Simulation summary

LiBrF6 (space group C2/m) by r2SCAN+rVV10 => formation energy from the elements -1.52 eV atom⁻¹
La2Cu2Ga (space group Cmmm) by r²SCAN => ε1 at 633 nm -4.1, imaginary relative permittivity (2nk) at 633 nm 19
BiWSbO6 (space group C2) by r²SCAN => main component Vzz of the EFG tensor at Bi -46.9 ×10²¹ V/m², EFG asymmetry parameter η at the Bi site 0.16, size of the Bi NMR quadrupolar coupling CQ 479 MHz, highest NQR transition frequency for Bi 79.6 MHz, main component Vzz of the EFG tensor at Sb -41.6 ×10²¹ V/m², EFG asymmetry parameter η at the Sb site 0.35
Hf3Mn2In (space group P4/mmm) by r²SCAN => V/N 17.6 Å³ per atom
Ba2MnSe3 (space group Cmcm) by r2SCAN+rVV10 => pressure derivative of the band gap -65.2 meV/GPa, calculated derivative of the band gap with respect to ln V 1.76 eV, calculated hydrostatic deformation potential of the lowest direct gap (dE/d ln V) 1.71 eV, fractional change in magnetic moment per fractional change in volume 0.05, bulk modulus under hydrostatic loading 26.9 GPa
Ta3W3Mo2 (space group Immm) by r²SCAN => V/N 16.5 Å³ per atom
Y6GaAl5 (space group Cmmm) by r²SCAN => plasma frequency ωp 3.66 eV, root-mean-square Fermi velocity 5.96 ×10⁵ m/s, ρ0λ product 23.5 ×10⁻¹⁶ Ω m², lowest Drude plasma frequency 3.65 eV, maximum plasma frequency 3.67 eV, best-axis ρλ 23.3 ×10⁻¹⁶ Ω m²
Sr3US6 (space group R-3c) by HSE06 => calculated smallest direct gap 2.17 eV, calculated band gap with SOC 1.91 eV, calculated spin-orbit-corrected direct band-gap energy 1.91 eV